{"formula": "underdense amorphous InGaZnO4 of density 5.53 g/cm³", "case": "O atom (bonded to 2 Ga and 2 Zn; to 1 Ga and 2 Zn without the defect; 3.44 Å from the defect) at an O vacancy holding one H (charge -1; as H on metal; the missing O was bonded to 2 In and 1 Ga; nearest metals In at 1.4 Å, In at 2.1 Å, Ga at 2.7 Å, Ga at 3.2 Å and Zn at 3.2 Å)", "xc": "r2SCAN meta-GGA", "remark": "such values missed their lab check; a learned potential made the glass; it may ionize in a larger cell; metals trap two of the electrons, and in HSE06 such forms are almost never as stable as charge +1", "quadrupole coupling C_Q of ¹⁷O [MHz]": -4.86, "field-gradient asymmetry η": 0.85}